DFT-r2SCAN predicts that LaZnSn2 [P4/nmm] (constrained to the YZnSn2 lattice) (remark: without LO-TO splitting) has a top optical phonon of 199 cm⁻¹.